Within PET-OMat-S (machine-learned potential), Ni5Pt3Si4 (I-42m) (remark: doubtful) is found to have an energy relative to the composition-weighted average of Pt2Si and Ni2Si in their I4/mmm forms of -25.51 meV/atom.